Calculated properties

neutral aqueous hydrolysis of SiF3–OSi(OH)3 (a cluster mimicking SiO2) at the Si–O bond, associative mechanism, in pure water, 3 extra water molecules treated explicitly / ωB97M-V/SMD//B3LYP-D4 (remark: this method missed its lab check) / Δ‡G at 25 °C (greatest increase from the reactants or any preceding local minimum) 27.2 kJ/mol / log₁₀(k_TST/s⁻¹) per bond (pure H₂O, 25 °C) 8.0
Si–N bond rupture upon H2SO4 attack on the silicon nitride model compound Si(NH2)2(OH)-NHSiH3 in aqueous media, 3 additional explicit water molecules, 1 M preassociated etchant, associative pathway / ωB97M-V/SMD//B3LYP-D4 (remark: this method missed its lab check; probably overstates the barrier, as another protonated group would leave first; ωB97M-V's Si-N barriers are far below those from measured etch rates) / Δ‡G at 25 °C (greatest increase from the reactants or any preceding local minimum) 38.2 kJ/mol / lg(k/s⁻¹) per bond from Eyring theory at 25 °C and c(preassociated etchant) = 1 mol/L 6.1